DFT results

compound, space group, system, method, remark, result
CoVGe, No. 62, "(010) face, 3.6 Å thick film", DFT-HSE06, -, calculated E_g 0.00 eV
Zn5Hg2S4Se3, No. 8, "neutral S vacancy (site 2 of 4), 42-atom simulation cell, with respect to the elemental phases", MACE-MPA-0+D3(BJ) (machine-learned potential), -, energy of formation 3.92 eV
Fe2Rh2Pt5, Fmmm, -, PET-OMat-S (machine-learned potential), -, arithmetic mean of the Voigt and Reuss shear moduli 89.38 GPa; VRH-averaged elastic modulus E 196.7 GPa; Poisson's ratio (Hill) 0.100; v_L (polycrystal) 3.510 km s⁻¹; transverse acoustic velocity v_T in polycrystalline form 2.340 km s⁻¹; Debye temperature from elastic constants 311.5 K
Bi3O4Br, P4/mmm, "Ge substituting for Bi (8-fold site), 1 in 12", GW (G0W0 from HSE06), -, calculated HOMO-LUMO energy gap ΔE_HL 1.370 eV
InGa4AlSb6, P2, "neutral Ga vacancy (site 1 of 2), 24-atom cell, from the pure elements", DFT-HSE06, doubtful: it includes the strain energy of another functional's geometry, energy of formation 2.99 eV
Sn2MoNbS8, No. 25, "neutral S vacancy (next to 1 Nb and 2 Sn), 24-atom simulation cell, with respect to the elemental phases", DFT-HSE06, doubtful: it includes the strain energy of another functional's geometry, energy of formation -0.40 eV
Ag4Ni4Mg, No. 139, -, DFT-PBEsol, -, ΔE_f 0.09 eV/atom
Ga2Sc4Ge3O15, No. 9, -, r2SCANh, doubtful: it includes the strain energy of another functional's geometry, alloy formation enthalpy from the C2/c parent compounds Sc2GeO5 and Ga2GeO5 15.68 meV atom⁻¹
Ir2YO6, P-31m, -, DFT-r2SCAN, -, lattice parameter along the a axis 5.204 Å; c-axis lattice parameter 4.781 Å; density 8.430 g/cc; average nearest-neighbor distance 2.015 Å; average bond length from Y to its 6 closest atoms 2.291 Å
Nb3TaC4, No. 221, "neutral C vacancy (next to 6 Nb), 32-atom supercell", DFT-r2SCAN, -, mean density of states in a window of roughly ±0.4 eV centred on E_F 0.356 states/eV per atom
Zn3Hg3S4Te2, No. 8, -, Stillinger-Weber (force field), -, Debye temperature from elastic constants 232.0 K
Sc3Pt2Zn9, C2/m, "neutral Pt vacancy, 28-atom cell, from the pure elements", DFT-HSE06, doubtful: it includes the strain energy of another functional's geometry, energy of formation 3.08 eV
In2Te, -, "(100) film, ~9 Å thick, outermost In replaced by Tl", DFT-r2SCAN, -, workfunction 3.61 eV
Pd4Nb4SiGe3, No. 6, -, DFT-PBEsol, -, mean density of states in a window of roughly ±0.4 eV centred on E_F 0.589 states/eV per atom; alloy formation enthalpy from the Pnma parent compounds NbPdSi and NbPdGe -0.646 meV atom⁻¹
LaTa2Fe3, P4/mmm, "(110) surface, 4.3 Å film", PBEsol+DMFT, -, maximum PM-phase persistent d-shell moment 0.901 Bohr magnetons; largest instantaneous d-shell magnetic moment 1.976 Bohr magnetons; mass enhancement factor 1.879
AuBaGe, No. 198, "substitutional Cd on the Au site, substituted fraction x = 1/8", SOGGA, doubtful: it includes the strain energy of another functional's geometry, substitution energy E_sub 0.84 eV